Calculated properties

[RPBE//rev-vdW-DF2] reaction AlH2(iPr-amd)* → AlH2* + iPr-amd* on Al-terminated θ-CuAl2(001), iPr-amd: N,N'-diisopropylacetamidinate (remark: the barrier may be too low, as DFT didn't follow the whole path; DFT didn't follow the whole path): energy of the transition state relative to the gas-phase reactant = 0.63 eV
[r2SCAN+rVV10//rev-vdW-DF2] the reaction SiCl3OC(CH3)(CHC(CH3)(O))* → acac* + SiCl3* on Ni/Si-terminated NiSi(111), acac: acetylacetonate (remark: the same calculation in rev-vdW-DF2 missed its lab check; only an estimate, as no saddle converged): energy of the transition state relative to the gas-phase reactant = -1.14 eV
[RPBE//rev-vdW-DF2] reaction Al(CH3)2Cl* → Al(CH3)2* + Cl* on Al-terminated γ-TiAl(110) precovered with 8.8 Cl per nm², 1.37 nm² of surface per periodic cell (remark: the barrier may be far too high, as the path may not begin at the reactant's lowest pose; the surface itself rearranges; counts from the reactant's rearranged layer; the search may have missed a lower arrangement of the layer; may include a further rebuilding of the surface; the layer is metastable; getting through the layer probably has a higher barrier): energy of the transition state relative to the gas-phase reactant = 2.78 eV
[RPBE//rev-vdW-DF2] reaction CH4* → CH3* + H* on Al-terminated RuAl(100) precovered with 5.6 CH3 per nm², 1.07 nm² of surface per periodic cell: energy of the transition state relative to the gas-phase reactant = 2.03 eV, energy of the transition state less that on the clean surface, both relative to the gas = 0.25 eV
[rev-vdW-DF2] the reaction Ni(iPr-amd)2* → Ni(CH3CH(CH2)NC(CH3)NCH(CH3)CH3)(iPr-amd)* + H* on Al/Ni-terminated NiAl(110) precovered with 12.2 Al per nm², 1.64 nm² cell, iPr-amd: N,N'-diisopropylacetamidinate (remark: this method missed its lab check on clean surfaces' barriers; the surface itself rearranges): energy of the transition state relative to the gas-phase reactant = -2.23 eV
[r2SCAN+rVV10//rev-vdW-DF2] reaction Ir(EtCp)(cod)* → Ir(cyclo[C(CHCH3)CHCHCHCH])(cod)* + H* on Ir(111) precovered with 7.4 O per nm², 1.61 nm² cell, cod: 1,5-cyclooctadiene (remark: the same calculation in rev-vdW-DF2 missed its lab check on clean surfaces' barriers): energy of the transition state relative to the gas-phase reactant = -0.33 eV
[RPBE//rev-vdW-DF2] the reaction HCOOH* → HCOO* + H* on Mo(110) precovered with 5.3 Br per nm², 1.12 nm² cell (remark: the layer rearranges into a higher form than its reference, and a lower one may exist; any barrier to entering the layer is left out): energy of the transition state relative to the gas-phase reactant = 0.36 eV
[optB88-vdW//rev-vdW-DF2] reaction Ti(CH3CH(CH3)O)4* → Ti(CH3CH(CH3)O)3(CH3C(CH3)O)* + H* on Al-terminated Al3Ti(110) precovered with 5.9 CH3 per nm², 1.87 nm² of surface per periodic cell (remark: the same calculation in rev-vdW-DF2 missed its lab check on clean surfaces' barriers; the barrier may be too low, as DFT didn't follow the whole path): energy of the transition state relative to the gas-phase reactant = 0.78 eV
[RPBE//rev-vdW-DF2] surface reaction SiBr3I(a) → SiBr2I(a) + Br(a) on the Si termination of hexagonal MoSi2(10-11) (remark: the surface itself rearranges): energy of the transition state relative to the gas-phase reactant = 1.10 eV
[RPBE//rev-vdW-DF2] the reaction W(CH3)6* → W(CH2)(CH3)5* + H* on W(110) (remark: a reactant or product has no intact minimum): energy of the transition state relative to the gas-phase reactant = 0.91 eV
[RPBE//rev-vdW-DF2] dissociation of adsorbed SiBr3Cl into SiBr2Cl* and Br* on Si-terminated Mo3Si(110) (remark: DFT didn't follow the whole path): energy of the transition state relative to the gas-phase reactant = 0.63 eV
[RPBE//rev-vdW-DF2] CH3CH2CH2CH3* → CH3CH2CH2CH2* + H* on Co/Si-terminated CoSi(100) (remark: the barrier may be too low, as DFT didn't follow the whole path): energy of the transition state relative to the gas-phase reactant = 1.09 eV
[RPBE//rev-vdW-DF2] the reaction N2H4* → 2 NH2* on Ru(0001) precovered with 9.8 NH per nm², 1.02 nm² cell (remark: the barrier may be too high, as the path starts above the reactants' lowest state; the layer rearranges into a higher form than its reference, and a lower one may exist; any barrier to entering the layer is left out): energy of the transition state relative to the gas-phase reactant = 1.02 eV
[RPBE//rev-vdW-DF2] the reaction Rh(acac)(cod)* → Rh(cyclo[CH2CH2CHCHCH2CHCHCH])(acac)* + H* on Rh(111) precovered with 2.5 CH3 per nm², 1.57 nm² cell, acac: acetylacetonate, cod: 1,5-cyclooctadiene (remark: the search may have missed a lower arrangement of the layer; any barrier to entering the layer is left out): energy of the transition state relative to the gas-phase reactant = 1.59 eV
[RPBE//rev-vdW-DF2] SiCl3N(C(CH3)(NCH3))(CH3)* → Me-amd* + SiCl3* on the Si-terminated NiSi2(111) surface, Me-amd: N,N'-dimethylacetamidinate (remark: only an estimate, as no saddle converged): energy of the transition state relative to the gas-phase reactant = 2.05 eV
[RPBE//rev-vdW-DF2] reaction Pt(MeCp)(CH3)3* → Pt(CH3)3* + (MeCp)* on Pt(111): energy of the transition state relative to the gas-phase reactant = 0.90 eV
[optB88-vdW//rev-vdW-DF2] the reaction SiH4* → SiH3* + H* on Si-terminated C54-TiSi2(111) precovered with 7.3 Cl per nm², 1.36 nm² cell (remark: the same calculation in rev-vdW-DF2 missed its lab check on clean surfaces' barriers; the layer has a lower arrangement that the search missed; the surface itself rearranges; counts from the reactant's rearranged layer; the top may be too high, as its layer is in a higher form than the reactant's; may include a further rebuilding of the surface; any barrier to entering the layer is left out): energy of the transition state relative to the gas-phase reactant = 0.36 eV
[RPBE//rev-vdW-DF2] *SiH3CH3 → *CH3 + *SiH3 on the Si-terminated (111) facet of CoSi2: energy of the transition state relative to the gas-phase reactant = 2.10 eV
[RPBE//rev-vdW-DF2] elementary step cyclo[CH2CH2CH2CH2CH2]* → cyclo[CH2CH2CH2CH2CH]* + H* on the Hf/N-terminated HfN(100) surface (remark: the program warned about an electronic state): energy of the transition state relative to the gas-phase reactant = 1.64 eV
[RPBE//rev-vdW-DF2] decomposition of adsorbed SiI3OC(CH3)(CHC(CH3)(O)) to adsorbed SiI2OC(CH3)(CHC(CH3)(O)) and an adsorbed iodine atom on the silicon-terminated (011) surface of IrSi (indexed with b < a < c) (remark: the barrier may be too low, as DFT didn't follow the whole path): energy of the transition state relative to the gas-phase reactant = -0.05 eV
[r2SCAN+rVV10//rev-vdW-DF2] AlF2I* → AlF2* + I* on Al/Ir-terminated IrAl(110) (remark: the same calculation in rev-vdW-DF2 missed its lab check; DFT didn't follow the whole path): energy of the transition state relative to the gas-phase reactant = -2.94 eV